First-principles data

SCAN+rVV10 predicts that a 2D sheet of Bi1 Ti1 (P4/nmm) (1 layer) has a density of states within about 0.2 eV of the Fermi level of 0.691 states/eV per atom.
DFT-PBEsol predicts that a (110) slab of Mn1 Rh2 Ti1 (P4/mmm) (4.3 Å film) has a net moment of 1.1 μB per atom.
DFT-HSE06 gives the (010) surface of Pb4S3Se (P21/m) (8.4 Å film) a calculated smallest direct gap of 1.987 eV.
DFT-PBEsol predicts that neutral Mg on the Au site (Mg_Au) in Au2 Mg1 O4 (C2/c) (28-atom cell) (remark: doubtful: it relaxed to a cell whose proportions differ from the given one's by over 8%) has a net spin moment of the cell of 0.602 μB and a largest spin moment on one atom of 0.057 μB.
SevenNet-0 (machine-learned potential) gives N3 O1 Zr4 (Cmmm) an elastic Debye temperature of 475.5 K.
SevenNet-l3i5 (machine-learned potential) predicts that Cd4 Cu1 In2 Na1 S8 (Amm2) has a transverse speed of sound in a polycrystal of 1.860 km/s and an elastic Debye temperature of 212.8 K.
DFT-HSE06 predicts that Cd4 O1 Se3 (Pmn21) has a calculated band gap of 1.2 eV.
DFT-r2SCAN predicts that Cd2 Cs1 Li2 Rb1 Te4 (C222) has a mean electron mass of 0.20 electron masses.
BEEF-vdW predicts that a film with its surfaces parallel to the (100) planes of Co1 Ga1 Pt1 Ti1 (about 10 Å thick, with In for the outermost Ga) has a density of states within about 0.2 eV of the Fermi level of 0.701 states/eV per atom.
DFT-PBEsol predicts that the (001) surface of V2TaNbO8 (Immm) (10.0 Å film) has a net moment of 0.3 μB per atom.
r2SCAN+D3(BJ) predicts that a 2D sheet of H1 I1 Te1 Zr1 (R3m) (4 layers) has a cleavage energy of 0.5 J/m².
DFT-PBEsol gives a (11-20) slab of C1 N2 V1 W2 (P-6m2) (4.3 Å film) a work function of 4.4 eV.
mTASK gives a 2D sheet of Hf1 S1 Se1 (C2/m) (5 layers) an ionization potential of 6.2 eV.
r2SCAN+SOC predicts that Chevrel-phase Mo6BiSe8 has a density of states within about 0.4 eV of the Fermi level of 0.439 states/eV per atom.
DFT-r2SCAN gives a (010) slab of ordered AlP0.6As0.4 (Cm) (7.8 Å film) a calculated smallest direct gap of 1.797 eV.
PET-OMAD-S (machine-learned potential) gives a neutral Te-site vacancy (V_Te) in Cu3 Si1 Te4 (I-42m) (32-atom cell, from the pure elements) a defect formation energy of 2.3 eV.
DFT-r2SCAN predicts that a film with its surfaces parallel to the (0001) planes of O1 Sc6 Sn2 (about 10 Å thick (on the ordered crystal's own axes), with Ga for the outermost Sc) has a density of states within about 0.2 eV of the Fermi level of 0.551 states/eV per atom.
DFT-PBEsol gives Fe1 Pt5 (P-62m) a density of states within about 0.4 eV of the Fermi level of 1.099 states/eV per atom, a spin polarisation near the Fermi level of -5.73 % and a largest spin moment on one atom of 3.267 μB.
DFT (LDA) gives the (100) surface of YNiCuSi2 (I-4m2) (11.8 Å film) a work function of 4.5 eV.
r2SCAN0 predicts that As1 Ga1 In1 P1 (P2221) has a calculated band gap of 2.1 eV.
MACE-MPA-0 (machine-learned potential) predicts that a neutral Ba-site vacancy (V_Ba) (site 1 of 2) in Ba3 Li1 O9 Ru2 (P-3m1) (30-atom cell, from the pure elements) has a defect formation energy of 7.2 eV.
DFT-PBEsol gives Co on the Ni site (Co_Ni) in Ce1 Ge2 Ni2 (I4/mmm) (25% Co) a reflectance at 589 nm of 46.23 %, a refractive index at 589 nm of 2.459, an extinction coefficient at 589 nm of 2.516, a refractive index at 193 nm of 1.881 and an extinction coefficient at 193 nm of 2.357.
r2SCAN+SOC gives a (11-20) slab of Ga1 Sr1 Zn1 (P63/mmc) (9.1 Å film) a calculated band gap of 0.0 eV.
r2SCAN+SOC predicts that Nb1 Sc2 Zn1 (P4/mmm) has a density of states within about 0.2 eV of the Fermi level of 0.824 states/eV per atom and a mean Fermi velocity of 3.106 10⁵ m/s.
vdW-DF-C09 gives a neutral Sn-site vacancy (V_Sn) in Ba4 O12 Sn3 Sr1 (Im-3m) (40-atom cell, from the pure elements) (remark: doubtful: it includes the strain energy of another functional's geometry) a defect formation energy of 11.3 eV.
SG4 gives a (11-20) slab of C1 Hf2 Zn1 (R-3m) (8.1 Å film) a density of states within about 0.2 eV of the Fermi level of 0.693 states/eV per atom.
DFT-r2SCAN predicts that Si on the In site (Si_In) in ordered In0.5Ga0.5Sb (C222) (1 in 8) has a density of states within about 0.4 eV of the Fermi level of 0.393 states/eV per atom.
r2SCAN+D3(BJ) gives P substituting for S (site 5 of 7) in Ta2W2S7Te (P3m1) (1 in 21) a density of states within about 0.4 eV of the Fermi level of 0.339 states/eV per atom.
optB88-vdW predicts that neutral Mg on the Rh site (Mg_Rh) in Ca1 Mg8 Rh4 (C2/m) (26-atom cell) has a density of states within about 0.4 eV of the Fermi level of 0.468 states/eV per atom.
PET-OMat-S (machine-learned potential) predicts that Co2 Fe13 Ir1 (P4/mmm) has a shear modulus (Hill average) of 87.96 GPa, a Young's modulus (Hill average) of 222.4 GPa, an elastic constant C11 of 241.2 GPa, an elastic constant C12 of 115.0 GPa, an elastic constant C13 of 115.2 GPa and an elastic constant C33 of 240.5 GPa.
DFT-r2SCAN gives Ga on the Al site (Ga_Al) (site 3 of 3) in Al5 Co6 Fe1 (C2/m) (1 in 15) a lattice constant a of 4.004 Å, a lattice constant b of 12.04 Å, a lattice constant c of 5.645 Å, a mean distance from the doped site to its 8 nearest neighbours of 2.458 Å and a change in volume per atom of 0.175 %.
r2SCAN+D4 predicts that O substituting for F (2-fold site) in NaAgTl2F6 (R3) (1 in 18) (remark: doubtful: it includes the strain energy of another functional's geometry) has a substitution energy of 2.7 eV.